Computed values

Crystal; Theory; Remark; Insulator density [g/cm³]; Insulator's optical permittivity
SiO1.71N0.19 on a 4H-SiC substrate; r2SCAN meta-GGA; a learned potential made the glass; 2.292; 2.270
CaMgO2 on a GaN substrate; r2SCAN meta-GGA; a learned potential made the glass; 2.830; 3.084